{"formula": "Ti2BN", "sg": "Cmcm", "case": "(110) surface, ending in Ti over N, Ti and B", "xc": "DFT (r2SCAN)", "work function [eV]": 3.10}
{"formula": "Pt₃Nb₂", "sg": "#71", "case": "(110) surface, Pt3Nb2-terminated, with Pt3Nb2 beneath", "xc": "DFT (r2SCAN)", "work function [eV]": 4.86}
{"formula": "Y2Au2In", "sg": "P4/mbm", "case": "(100) surface, ending in Au over Y", "xc": "DFT (r2SCAN)", "work function [eV]": 3.90}
{"formula": "Ti4ON3", "sg": "Pm-3m", "case": "(100) surface, ending in Ti2ON over Ti2N2", "xc": "DFT (r2SCAN)", "work function [eV]": 2.46}
{"formula": "Mn₄Nb₅P₄", "sg": "#87", "case": "(100) surface, terminated by a half-occupied layer of Nb, with a half-occupied layer of P, a half-occupied layer of Nb and Nb beneath", "xc": "DFT (r2SCAN)", "work function [eV]": 4.07}
{"formula": "CsCl-type RuZr", "case": "(100) surface, terminated by a half-occupied layer of Ru, with Zr beneath", "xc": "DFT (r2SCAN)", "work function [eV]": 3.34}
{"formula": "SnNbCo₂", "sg": "#225", "case": "(111) surface, Co-terminated, with Sn beneath", "xc": "DFT (r2SCAN)", "work function [eV]": 3.79}
{"formula": "CoZr₂", "sg": "#140", "case": "(110) surface, terminated by a half-occupied layer of Zr, with Zr beneath", "xc": "DFT (r2SCAN)", "work function [eV]": 3.43}